Compound; System; Method; Remark; Thermodynamic charge transition level ε(0/-1) referenced to the Si0.75Ge0.25 valence band maximum [eV]
N dangling bond (backed by two Si) near the interface of nitrided SiO2 on Si0.75Ge0.25(110) strained to Si; d_int = 0.2 Å (in Si0.75Ge0.25, from interface #2); TASK; "one site in one model; one charge is only metastable; the defect moves or rebonds away from this site; the same calculation in HSE06 failed its lab check on Si and SiC"; 0.86